V3CoNi12 (space group P4/mmm)
functional: r2SCAN meta-GGA
free-carrier plasma frequency: 2.32 eV
rms Fermi velocity ⟨v_F²⟩^(1/2): 1.85 ×10⁵ m/s
ρλ: 20.9 ×10⁻¹⁶ Ω m²
minimum unscreened plasma frequency: 2.01 eV
ω<sub>p</sub>,max: 2.46 eV
ρ<sub>0λ</sub> along the best axis: 18.4 ×10⁻¹⁶ Ω m²